HfSn3O8 (hafnium tin oxide) (C2/m) | r²SCAN | hole mass (harmonic mean over directions): 1.558 m_e
TiNiGe (titanium nickel germanide) (P4/nmm) | PBEsol | density of states within about 0.2 eV of the Fermi level: 0.494 states/eV per atom